## clean W(110), reaction Et* + H* → C2H6 (ligand's removal by adsorbed hydrogen; following C2H6 → Et* + H*), 1.13 nm² cell
transition-state theory on rev-vdW-DF2//r2SCAN+rVV10 results
remark: not checked against measurements
lg(k/s⁻¹) at 100 °C: -5.1
lg(k/s⁻¹) at 200 °C: -0.9
lg(k/s⁻¹) at 300 °C: 1.8
lg(k/s⁻¹) at 400 °C: 3.8

## α-cristobalite SiO2 cut along the (101) plane and hydroxylated to 4.9 Q³ Si–OH groups per nm², etch step (*O)2HfF2 + HF(g) → (*O)HfF3 + *OH (HF breaking the Hf-O back bond; once the site has reacted with 1 HF; Hf in place of the reacting Si atom; the site also has a dative bond to *OH), 1.63 nm² cell
r2SCAN+rVV10 results
remark: the path runs on past a lower adduct
calculated band gap of the thin slab with adsorbed products, including surface states: 6.33 eV

## substitutional bismuth on an tantalum site in a-Cu50Ta50, mean over sites
DFT-r2SCAN results
remark: not checked against measurements; a learned potential made the glass; some hops end in hardly any well; only 2 sites gave a value; sites were chosen for an easy hop of the host's atom
activation barrier for a jump into an adjacent vacant Ta site: 0.21 eV

## hexagonal La2O3 in P-3m1, Sn on La's site, net spin 0 μB at charge +1 and 1 μB at charge 0, in a metastable form at charge 0
HSE06 + one-dimensional multiphonon theory results
remark: one charge is never the lowest (negative U); the carrier changes its orbital on the way; one vibration describes it poorly; from an extrapolated curve; other routes probably dominate; such values missed their lab check badly, and real capture can be far faster
direct multiphonon electron capture cross-section at 300 K, charge state +1: 1.1e-15 cm²
direct multiphonon electron capture cross-section at 150 K, charge state +1: 1.9e-15 cm²
direct multiphonon electron capture cross-section at 450 K, charge state +1: 8e-16 cm²
electron trapping coefficient at 300 K via direct multiphonon emission, trap charge state +1 prior to capture: 1.3e-08 cm³/s
apparent activation energy for thermally activated electron capture, from σ_n(T) near 300 K, capture at charge +1: -0.02 eV

## HfO2 + 6.25 at.% Al + 6.25 at.% Nb (cation basis), orthorhombic Pbca, antipolar, clamped to the polar phase's (001) plane at +2% biaxial strain, in its own lowest orientation, one quasi-random Hf28Al2Nb2O64 cell
HSE06 on r2SCAN+rVV10 geometries results
remark: not checked against measurements
excess energy over the monoclinic thin film: 111.6 meV per formula unit

## SiH4(ad) → SiH3(ad) + H(ad) on NiSi(111) (Ni/Si-terminated) with dmap precoverage 1.9 nm⁻², 1.54 nm² cell, dmap: 1-dimethylamino-2-propoxide
rev-vdW-DF2 results
remark: this method missed its lab check on clean surfaces' barriers; an adsorbed state may be short-lived; the layer has a lower arrangement that the search missed
barrier height from the adsorbed reactant to the transition state: 0.40 eV

## zinc blende ZnS, Re replacing Zn
r2SCAN with HSE06 band edges results
remark: a further charge may be stable
lowest charge state that is stable: -1 e

## amorphous 3:2:1 indium-gallium-zinc oxide, Ga atom (bonded to 4 O; 2.38 Å from the defect) at interstitial H (charge -1; as H on metal; nearest metals Ga at 1.7 Å, Zn at 1.7 Å, Ga at 2.4 Å, In at 2.9 Å and In at 2.9 Å)
HSE06 on r2SCAN geometries results
remark: such values missed their lab check; a learned potential made the glass; usually not the lowest form at this charge
⁷¹Ga quadrupolar coupling constant C_Q: 20.0 MHz

## O2 as a molecular interstitial in an amorphous oxide with cation composition Ga:Zn = 1:2
DFT-HSE06 results
remark: a learned potential made the glass; not checked against measurements, and a related check on crystals missed
std. dev. of the (0/-2) CTL over sites bordering voids: 0.12 eV
std. dev. of the (0/-1) CTL over sites bordering voids: 0.23 eV
std. dev. of the (-1/-2) CTL over sites bordering voids: 0.11 eV

## Zr_Mo with adjacent adsorbed H in monolayer 2H-MoSe2 without substrate
r2SCAN+rVV10 results
remark: the same atoms are lower as another defect; not checked against measurements
binding energy (isolated defects minus complex) for neutral defects: 1.34 eV

## BN (boron nitride) in F-43m, diffusion of interstitial Au, path: the lowest for long-range travel, charge +1
DFT-HSE06 results
remark: not checked against measurements
activation barrier for hopping: 3.76 eV
activation volume for migration (positive when the barrier increases with pressure): 2.5 Å³
lowest slope of migration energy vs. tensile biaxial strain in the (001) plane among hop orientations: -122 meV/%
dE_m/dε for in-plane biaxial strain, (001) plane (ε > 0 in tension, max. over orientations): -71 meV/%
smallest signed change in migration barrier per unit tensile strain over all orientations, uniaxial stress along [110]: -311 meV/%
maximum strain derivative of the migration barrier over orientations, uniaxial stress along [110] (tensile strain positive): 239 meV/%

## Pd_3 cluster adsorbed on Ti(0001), lowest form found, unreacted with the surface
RPBE results
remark: the same calculation in r2SCAN+rVV10 missed its lab check; the slab's magnetism may be an artefact; this method wrongly makes the bulk metal magnetic
E_form per atom (vs. bulk metal): -1.20 eV